Simulation summary

crystal, symmetry, case, theory, remark, result
zinc-blende InAs, F-43m, "interstitial B, charge +1", r²SCAN, -, distance between B and its nearest As neighbour 1.84 Å; distance between B and its nearest In neighbour 2.26 Å; interatomic distance r between B and its 2nd–4th closest In atoms 3.22 Å
non-crystalline Si3N4 with surface concentrations [NH2] = 4.3 nm⁻² and [NH] = 4.3 nm⁻², -, "etch step (*N)3SiF + HF(g) → (*N)2SiF2 + *NH (HF breaking the Si-N back bond, with a neighbouring group of the surface as the proton's relay), Si site with initial bond lengths Si-F 1.61 Å and Si-N 1.74, 1.74, 1.75 Å, breaking the 1.74 Å bond, 1.16 nm² cell", r2SCAN+rVV10, "its edge-sharing tetrahedra may be unusually reactive; one patch of a glass that a learned potential made; one site of one small amorphous model; the surface is metastable, as it has a lower form", zero-point energy correction to the reaction energy relative to the separated reactants 0.13 eV
In impurity at the (20-21) symmetric tilt boundary with [1-210] tilt axis in hexagonal close-packed Ru, -, "solute swapped for a Ru atom 2.4 Å from the plane of the boundary, one per 0.72 nm² of boundary area", r²SCAN, this method missed its lab check, "solute segregation energy, referenced to a substitutional site in bulk Ru (negative values favour segregation) -0.21 eV"
amorphous indium gallium oxide with an atomic In:Ga ratio of 1:1, -, "H atom (neighbours Ga at 1.57 Å (which has 3 O); nearest O at 2.61 and 2.74 Å) at an O vacancy holding one H (charge 0; as H on metal; the missing O was bonded to 3 In and 1 Ga; nearest metals Ga at 2.1 Å, In at 2.5 Å, In at 2.7 Å, In at 3.2 Å and In at 3.2 Å)", HSE06 on r2SCAN geometries, not checked against measurements; a learned potential made the glass; this form is never the stable one in HSE06, ¹H a_iso 20.5 MHz; principal value of A(¹H) with the smallest magnitude 16.9 MHz; ¹H hyperfine interaction along the principal axis of second-strongest coupling 17.0 MHz; ¹H A-tensor principal value (largest by absolute value) 27.6 MHz
low-cristobalite SiO2(101) (single-silanol coverage: 4.9 nm⁻²), -, "band of the Si-O stretch of O bonded to Ge and Si (mixed with the bend of OH bonded to Ge; Ge-O stretch of O bonded to Ge and Si; 2 modes per cell) at the reacting site before the step Ge-O-H* + Hf(NMe2)4 → Ge-O-Hf(NMe2)3* + HNMe2 (earlier: GeCl4 binds at O-H and loses Cl as HCl, then H2O replaces the grafted group's Cl with OH, releasing HCl (three times)), cell area 1.6 nm²", rev-vdW-DF2, -, average length of the stretching bonds 1.614 Å
gaseous SnCl3(OH), -, name: trichloro(hydroxo)tin, binary-encounter-Bethe (BEB) theory on G0W0 levels//ωB97X-D3(BJ), this method missed its lab check, maximum total electron ionization cross section σ_max 14.8 Å²
H_i near the Al2O3/InP(001) interface with In termination, -, "6.1 Å into the InP from interface 2, the lower cation-terminated (001) face of InP against Al2O3, bonded to 1 P at charge +1, bonded to 1 In at charge -1", HSE, one site in one model; its depth differs with its charge; this method missed its lab check, effective U for charge state 0 -0.44 eV
Pca2₁ HfO2 with 3.12% Y on cation sites and 1.56% H on anion sites, -, "cell and ions relaxed to zero stress, single Hf31YO63H SQS cell", r2SCAN+rVV10, not checked against measurements, arithmetic mean of the Voigt and Reuss bulk moduli 226 GPa; shear modulus (Voigt–Reuss–Hill average) 118 GPa
zinc blende gallium(III) arsenide, -, "Te_As–C_As pair, Cs-symmetric defect, net charge 0", r²SCAN, -, average distance between the defect C and its 4 neighbouring Ga atoms in a supercell of 64 lattice sites sampled at a single k-point 2.048 Å; net μ_spin 0 Bohr magnetons
a-InGaZnO4 (cooling rate 3 K/ps), -, "Ga atom (bonded to 4 O at 1.82 to 1.88 Å) (the higher in coupling of 2 such), pristine, quenched model 6", r²SCAN, such values missed their lab check; a learned potential made the glass, ⁷¹Ga QCC (C_Q) 22.0 MHz; η (EFG) 0.41
Si3N4/Al0.25Ga0.75N (polar faces), -, Si atom (bonded to 3 N at 1.76 to 1.86 Å and 1 Si at 2.48 Å; 1.8 Å from the defect's centre; 4.7 Å into the amorphous Si3N4 from the interface at the metal face (0001) of Al0.25Ga0.75N) at an N vacancy (charge -1; 5.3 Å into the amorphous Si3N4 from the interface at the N face (000-1) of Al0.25Ga0.75N) in a stack, PBEsol ΔSCF on HSE06 geometries, atoms' shifts narrowly missed their lab check; one small model of the interface; the frozen core made Si's shifts 12% too large in test molecules, ΔEB(Si 2p) relative to the same atom in the defect-free system -1.90 eV; Si 2p initial-state shift referenced to the same atom without the defect -1.53 eV; final-state (screening) contribution to the Si 2p binding energy shift relative to the same atom in the defect-free structure -0.37 eV
monoclinic hafnia, "P2_1/c, monoclinic", "Ta_Hf–Ca_Hf pair, charge -2, spin 1/2, about C1 symmetry, nucleus: Hf with 7 O at 2.04 to 2.24 Å, 3.58 Å from the atom with the most spin", r2SCAN on HSE06 geometries, -, Voronoi spin population of the atom 0.004 electrons
amorphous In-Ga-Zn-O (In:Ga:Zn = 1:1:2), -, "Zn atom (bonded to 3 O; to 4 O without the defect; 2.26 Å from the defect) at an O vacancy (charge 0; the missing O was bonded to 1 Ga and 3 Zn; nearest metals Ga at 1.4 Å, Zn at 1.7 Å, Zn at 1.7 Å, Zn at 2.3 Å and Zn at 3.3 Å)", HSE06 on r2SCAN geometries, such values missed their lab check; a learned potential made the glass, ⁶⁷Zn C_Q 44.7 MHz
Si(100)-(2×1)-Cl (one per dimer atom) with 6.8 F per nm² in place of Cl, -, "one impact of a neutral 25 eV Ar atom, straight down the normal, aimed 1.31 Å off the Si atom sitting 2.5 Å below the top and 0.63 Å off the Si atom sitting 3.8 Å below the top, slab at 0 K, depth measured downward from the host's highest atom, negative above", r2SCAN molecular dynamics, "one trajectory, not a mean", potential energy change at 1.2 fs -0.01 eV; potential energy change at 7.1 fs 0.07 eV; potential energy change at 13 fs 0.48 eV; potential energy change at 19 fs 1.23 eV; potential energy change at 25 fs 1.33 eV; potential energy change at 31.2 fs 1.06 eV
"CH3CH(ads) → CH3C(ads) + H(ads) on NiSi(010) (Ni/Si termination, b < a < c)", -, -, harmonic transition-state theory on rev-vdW-DF2, this method missed its lab check on barriers, "lg(k_fwd/s⁻¹) at 200 °C 5.5; lg(k_fwd/s⁻¹) at 300 °C 6.8; lg(k_fwd/s⁻¹) at 400 °C 7.8; log10 kb (s⁻¹ per site, unit coverages) at 300 °C 7.9"
wurtzite indium(III) nitride, -, "O_i, +1 charge state with 1 unpaired e⁻", r2SCAN + T-matrix, "not checked against measurements; the defect's scattering is probably a little low; a charged defect's resonance can depend on the cell's size; leaves out scattering by the defect's spin or reorientation; rough, as an atom is too loosely held to be harmonic", "first (lowest) phonon-scattering resonance frequency, from phase shifts, whether sharp or broad 2.2 THz"
"strontium-doped HfO2 in the polar Pca2_1 phase, Sr on 6.25% of cation sites with compensating V_O on 3.12% of O sites", -, "(001) thin film, in-plane biaxial strain 0%, one Hf30Sr2O62 quasirandom supercell, homogeneous ferroelectric switching with the path passing through the tetragonal polymorph", r2SCAN+rVV10, not checked against measurements; the tetragonal structure is distorted, "energy barrier to polarisation reversal, ΔEb 74.2 meV per formula unit; relative energy of the reversed state (initial state = 0, dopants not redistributed) 68.8 meV per formula unit; spontaneous polarization Ps (half the switched charge along c) 41.0 μC/cm²"
wurtzite aluminum nitride, -, "Ru_Al, charge -2, spin 3/2, about C3v symmetry, nucleus: Al with 4 N at 1.88 to 1.89 Å, 5.23 Å from the atom with the most spin", r2SCAN on HSE06 geometries, -, e²qQ/h of ²⁷Al -0.18 MHz; Voronoi spin population of the atom 0.002 electrons
amorphous In-Zn oxide (In:Zn = 5:1), -, "In atom (bonded to 5 O and 1 H; to 6 O without the defect; 1.89 Å from the defect) at interstitial H (charge -1; as H on metal; nearest metals In at 1.8 Å, In at 1.9 Å, In at 3.0 Å, In at 3.5 Å and Zn at 3.6 Å)", LAK on r2SCAN geometries, "such values missed their lab check, which had only other elements; a learned potential made the glass; usually not the lowest form at this charge; the sign means little, as η is near 1", indium-115 quadrupolar coupling C_Q -198 MHz
gas-phase reaction MoCl5 + Si(CH3)(OSiH3)3 → Mo(CH3)Cl4 + SiCl(OSiH3)3, -, second reactant: a molecular model of a methyl; surface modeled: a low-k organosilicate, ωB97M-V//ωB97X-D3(BJ), not checked against measurements, Gibbs free energy change for the reaction at 100 °C and 1 bar -24.7 kJ/mol; Gibbs free energy change for the reaction at 200 °C and 1 bar -25.8 kJ/mol; Gibbs free energy change for the reaction at 300 °C and 1 bar -26.8 kJ/mol; Gibbs free energy change for the reaction at 400 °C and 1 bar -27.7 kJ/mol
an extra Mg atom in amorphous Y2O3, -, "charge +2, mean over cells", DD-PBE0 on r2SCAN geometries, not checked against measurements; a learned potential made the glass, "Em (10 Å, from lowest-energy site) 3.41 eV"
pristine (111) facet of Al, -, "ordered monolayer of the carboxylic acid C13H23F3O2 (R-COOH → RCOO* + ½ H2, R = 12,12,12-trifluorododecyl), 4.84 molecules/nm², 1 per cell", r2SCAN+rVV10 on rev-vdW-DF2 geometries, not checked against measurements; a thicker slab binds a little more weakly, energy of reaction per attached molecule starting from the unfunctionalised substrate and the gas (negative if downhill) -2.79 eV
Ti diffusion along the coincidence interface of Rh(111) with N-terminated TiN(111), -, "matched at 16:13 surface cells, rotated by 13.9°, TiN strained by -0.4% and -0.4%", r²SCAN, this method missed its lab check; an idealized interface, energy barrier for migration along [-101] of the pair formed by Ti on a Rh site and a Rh vacancy 1.96 eV; energy barrier for migration along [1-21] of the pair formed by Ti on a Rh site and a Rh vacancy 1.96 eV
tungsten (W), "Im-3m, cubic", "ordered alloy formed by replacing 1 out of every 16 W atoms with Ta, uncharged W15Ta ordered cell, symmetry Pm-3m, pulled along [100] under uniaxial stress", r²SCAN, -, bond length d of the most stretched W–W pair at a tensile strain of 12.5% 3.613 Å; bond length d of the most stretched W–W pair at a tensile strain of 15% 3.711 Å; bond length d of the most stretched W–W pair at a tensile strain of 17.5% 3.824 Å; bond length d of the most stretched W–W pair at a tensile strain of 18.8% 3.876 Å; bond length d of the most stretched W–W pair at a tensile strain of 20% 3.934 Å